Calculated properties

r2SCAN+U gives gamma-CoV2O6 (P-1) (at a temperature of 600 K) a κph of 2.7 W m-1 K-1, a lattice thermal conductivity without isotope scattering of 2.7 W m-1 K-1, a lattice contribution to the thermal conductivity with 100 nm grains of 2.4 W m-1 K-1, a lattice contribution to the thermal diffusivity of 0.80 mm²/s, a ρc_v of 3.39 MJ/(m³ K) and an anharmonic linewidth/frequency (heat-capacity-weighted, %) of 4.3.
r2SCAN+rVV10 gives Hg1 Rb2 Sn1 Te4 (I-42m) (at a temperature of 300 K) a lattice contribution to the thermal conductivity parallel to a of 0.53 W m-1 K-1, a b-direction phonon thermal conductivity kph of 0.53 W m-1 K-1 and a LTC along the c-axis of 0.97 W m-1 K-1.
r²SCAN gives Bi2 Hf2 Ni4 Sb2 Zr1 (I-42m) (at a temperature of 600 K) a lattice contribution to the thermal conductivity parallel to a of 3.6 W m-1 K-1, a b-direction phonon thermal conductivity kph of 3.6 W m-1 K-1 and a LTC along the c-axis of 3.6 W m-1 K-1.
r²SCAN predicts that aragonite-type NdBO3 (at a temperature of 600 K) has a lattice contribution to the thermal conductivity parallel to a of 2.2 W m-1 K-1, a b-direction phonon thermal conductivity kph of 2.1 W m-1 K-1 and a LTC along the c-axis of 2.2 W m-1 K-1.
r²SCAN predicts that In2 O8 Sn1 Te1 (Cmmm) (at a temperature of 600 K) has a lattice contribution to the thermal conductivity parallel to a of 12 W m-1 K-1, a b-direction phonon thermal conductivity kph of 6.2 W m-1 K-1 and a LTC along the c-axis of 12 W m-1 K-1.
r²SCAN predicts that Ca3 Mn1 N3 (Cmcm) (at a temperature of 300 K) has a κph of 7.6 W m-1 K-1, a lattice thermal conductivity without isotope scattering of 7.7 W m-1 K-1, a lattice contribution to the thermal conductivity with 100 nm grains of 5.2 W m-1 K-1, a lattice contribution to the thermal diffusivity of 3.5 mm²/s, a ρc_v of 2.20 MJ/(m³ K) and an anharmonic linewidth/frequency (heat-capacity-weighted, %) of 1.5.
r2SCAN+rVV10 predicts that Cu2WS4 (P-42m) (at 300 K) has a lattice contribution to the thermal conductivity parallel to a of 10 W m-1 K-1, a b-direction phonon thermal conductivity kph of 10 W m-1 K-1 and a LTC along the c-axis of 1.7 W m-1 K-1.
r²SCAN predicts that Cu2 O4 Pd1 (P-1) (at a temperature of 300 K) has a lattice contribution to the thermal conductivity parallel to a of 18 W m-1 K-1, a b-direction phonon thermal conductivity kph of 15 W m-1 K-1 and a LTC along the c-axis of 15 W m-1 K-1.
r²SCAN predicts that Mo1 N3 Y1 (Ama2) (at a temperature of 300 K) has a lattice contribution to the thermal conductivity parallel to a of 8.5 W m-1 K-1, a b-direction phonon thermal conductivity kph of 4.1 W m-1 K-1 and a LTC along the c-axis of 3.8 W m-1 K-1.
r2SCAN+U gives Fe1 O8 P2 Sn1 (P2_1/m) (at a temperature of 600 K) a lattice contribution to the thermal conductivity parallel to a of 3.0 W m-1 K-1, a b-direction phonon thermal conductivity kph of 3.1 W m-1 K-1 and a LTC along the c-axis of 2.6 W m-1 K-1.
r2SCAN+rVV10 gives As4 Ba1 Sr2 (Fdd2) (at a temperature of 600 K) a κph of 0.75 W m-1 K-1, a lattice thermal conductivity without isotope scattering of 0.75 W m-1 K-1, a lattice contribution to the thermal conductivity with 100 nm grains of 0.64 W m-1 K-1, a lattice contribution to the thermal diffusivity of 0.55 mm²/s, a ρc_v of 1.38 MJ/(m³ K) and an anharmonic linewidth/frequency (heat-capacity-weighted, %) of 4.6.
r²SCAN predicts that Hf3Zn3N (Fd-3m) (at 300 K) (remark: metallic, and in good metals electrons carry most of the heat; the lattice part leaves out scattering by electrons, so may be too high) has a κph of 4.7 W m-1 K-1, a lattice thermal conductivity without isotope scattering of 4.8 W m-1 K-1, a lattice contribution to the thermal conductivity with 100 nm grains of 3.1 W m-1 K-1, a lattice contribution to the thermal diffusivity of 1.9 mm²/s, a ρc_v of 2.49 MJ/(m³ K) and an anharmonic linewidth/frequency (heat-capacity-weighted, %) of 0.61.